With r2SCAN+rVV10, we obtain for hydroxylated α-cristobalite SiO<sub>2</sub>(101) with 4.9 single silanols per nm², after adsorption of 3.7 HF per nm² (1.63 nm² cell) a n<sub>bb</sub>,broken per simulation cell of 0.0.